Calculated properties

At the HSE level, As2SiO5 (space group Cmc2_1, orthorhombic) (remark: doubtful: this method may have relaxed the cell to another structure than the given one) shows a calculated smallest direct gap of 4.926 eV.